Calculated properties

the WC-type MoP (112̄0) surface (film thickness 4.9 Å) was studied in GGA-PBE, where its average nearest-neighbor distance ⟨dNN⟩ equals 2.410 Å, its slab thickness d between the centres of the outermost atoms equals 3.725 Å and its minimum nearest-neighbour distance equals 2.352 Å.
the trigonal In₂NP (112̄0) surface (space group P3m1) (film thickness 3.8 Å) was studied in GGA-PBEsol, where its average nearest-neighbor distance ⟨dNN⟩ equals 2.155 Å, its slab thickness d between the centres of the outermost atoms equals 3.015 Å and its minimum nearest-neighbour distance equals 2.048 Å.
Within GGA-PBEsol, the B1 YBi (001) surface (film thickness 12.5 Å) is found to have an average nearest-neighbor distance ⟨dNN⟩ of 3.078 Å, a slab thickness d between the centres of the outermost atoms of 9.676 Å and a minimum nearest-neighbour distance of 3.031 Å.
A sheet of Sb2Te3 (space group R-3m) (2 layers) was studied in PBE+D3(BJ), where its average nearest-neighbor distance ⟨dNN⟩ equals 3.029 Å, its vertical height h between the lowest and highest atoms equals 17.37 Å and its mean interlayer d-spacing equals 9.992 Å.
the triclinic PdBiSb (010) surface (space group P1̄) (film thickness 10.9 Å) was studied in GGA-PBE, where its average nearest-neighbor distance ⟨dNN⟩ equals 2.767 Å, its slab thickness d between the centres of the outermost atoms equals 8.595 Å and its minimum nearest-neighbour distance equals 2.712 Å.
the orthorhombic Ti₃Cu₂Al (010) surface (space group Pmmn) (film thickness 12.5 Å) was studied in DFT-LDA, where its average nearest-neighbor distance ⟨dNN⟩ equals 2.543 Å, its slab thickness d between the centres of the outermost atoms equals 11.20 Å and its minimum nearest-neighbour distance equals 2.424 Å.
Within GGA-PBEsol, the (11-20) surface of Zn5SSe2Te2 (space group R3m) (4.1 Å film) is found to have an average nearest-neighbor distance ⟨dNN⟩ of 2.388 Å, a slab thickness d between the centres of the outermost atoms of 2.871 Å and a minimum nearest-neighbour distance of 2.237 Å.
Within GGA-PBE, the trigonal ordered Hg₀.₅Zn₀.₅Te (112̄0) surface (space group P3m1) (film thickness 4.5 Å) is found to have an average nearest-neighbor distance ⟨dNN⟩ of 2.646 Å, a slab thickness d between the centres of the outermost atoms of 2.936 Å and a minimum nearest-neighbour distance of 2.599 Å.
Within GGA-PBEsol, the L12 Ag₃In (111) surface (film thickness 7.2 Å) is found to have an average nearest-neighbor distance ⟨dNN⟩ of 2.905 Å, a slab thickness d between the centres of the outermost atoms of 5.169 Å and a minimum nearest-neighbour distance of 2.898 Å.
Within r²SCAN, the (11-20) surface of NaNCO (space group R3m) (3.5 Å film) is found to have an average nearest-neighbor distance ⟨dNN⟩ of 1.456 Å, a slab thickness d between the centres of the outermost atoms of 1.927 Å and a minimum nearest-neighbour distance of 1.185 Å.
Within GGA-PBE, the orthorhombic TiAl₂ (100) surface (space group Cmmm) (film thickness 3.9 Å) is found to have an average nearest-neighbor distance ⟨dNN⟩ of 2.777 Å, a slab thickness d between the centres of the outermost atoms of 2.161 Å and a minimum nearest-neighbour distance of 2.740 Å.
Within GGA-PBE, the (001) surface of anatase-type SnO2 (space group I41/amd) (10.4 Å film) is found to have an average nearest-neighbor distance ⟨dNN⟩ of 2.089 Å, a slab thickness d between the centres of the outermost atoms of 8.963 Å and a minimum nearest-neighbour distance of 2.080 Å.
A nanosheet of 3R-GaSe (3L) was studied in PBE+D3(BJ), where its average nearest-neighbor distance ⟨dNN⟩ equals 2.468 Å, its vertical height h between the lowest and highest atoms equals 20.72 Å and its mean interlayer d-spacing equals 7.946 Å.
The (001) surface of WMo2 (space group I4/mmm) (4.7 Å film) was studied in GGA-PBEsol, where its average nearest-neighbor distance ⟨dNN⟩ equals 2.663 Å, its slab thickness d between the centres of the outermost atoms equals 2.950 Å and its minimum nearest-neighbour distance equals 2.663 Å.
Within GGA-PBE, the zinc-blende CuCl (110) surface (film thickness 11.5 Å) (remark: doubtful: the cells may differ in a second way, such as a distortion that only some of them made, so their differences needn't come from the stated change) is found to have an average nearest-neighbor distance ⟨dNN⟩ of 2.257 Å, a slab thickness d between the centres of the outermost atoms of 11.02 Å and a minimum nearest-neighbour distance of 2.231 Å.
A nanosheet of hexagonal InS (space group P6₃/mmc) (2L) was studied in PBE+D3(BJ), where its average nearest-neighbor distance ⟨dNN⟩ equals 2.536 Å, its vertical height h between the lowest and highest atoms equals 13.29 Å and its mean interlayer d-spacing equals 8.111 Å.